Computed values

## tetragonal SrSc$_4$Ga$_5$ (space group P4/mmm, no. 123)
r2SCAN results
ρ$_{calc}$: 5.008 g/cm³
⟨d$_{NN}$⟩: 2.941 Å
a-axis lattice constant: 3.462 Å
c-axis length: 17.04 Å
Sr-site bond length averaged over the 12 nearest neighbours: 3.355 Å